ordered Ta0.5Nb0.5C (R-3m, No. 166), neutral missing Ta atom (VTa), 28-atom host supercell | GGA-PBE | DOS within ~0.4 eV of EF: 0.288 states/eV per atom
ScNbPTe2 (R3m, No. 160), 2D sheet, 1 monolayer | PBE+D3(BJ) | enthalpy of formation: -0.82 eV/atom